First-principles data

ordered Cd0.75Zn0.25Te0.5Se0.5 (Fmm2), P1 configuration, 67% heteroatomic pairs | HSE06 | calculated band gap 1.49 eV
Ca2SnI6 (R-3m) | HLE17 | calculated band gap 2.84 eV
indium(I) selenide (In2Se) (Pnnm) | HSE06 | calculated band gap 0.00 eV
Cu2CdSnTe4 (Ama2) | PBEsol+D3(BJ) | calculated band gap 0.00 eV
LuCdSn2 (P4/nmm) | r2SCAN | calculated band gap 0.00 eV
ordered Zn0.2Hg0.8Se0.4Te0.6 (I-4m2), (001) plane strained biaxially by -0.5% | HSE06 | calculated band gap 0.16 eV
rock-salt strontium oxide, +3% equibiaxial strain in (110), other strain components zero | HSE06 | calculated band gap 4.70 eV [measured: unstrained SrO (Fm-3m): band gap 5.77 eV]
Ba2NiO3F (P4/nmm) | r2SCAN+rVV10 | calculated band gap 0.00 eV
zinc hexafluorotitanate (ZnTiF6) (Fm-3m) | evGW0@r2SCAN (remark: doubtful: the step to a band edge, which was taken from another method's bands, may not hold here) | calculated band gap 9.97 eV
MnGa2Al6 (P-62m), under uniaxial strain of -1% in the [0001] direction | HSE06 | calculated band gap 0.00 eV
Nb2PtLi3 (Pmm2) | WC | calculated band gap 0.00 eV
B5PAs3Sb (R3m) | PBEsol | calculated band gap 0.35 eV